Computed values

rev-vdW-DF2 run on cyclo-CH2CH2CH2CH2CH2 adsorbed on Cu(111) (remark: this method missed its lab check on binding energies) finished: harmonic ΔG_ads at 200 °C, 10 Pa = 0.67 eV, harmonic ΔG_ads at 300 °C, 10 Pa = 0.90 eV, harmonic ΔG_ads at 400 °C, 10 Pa = 1.12 eV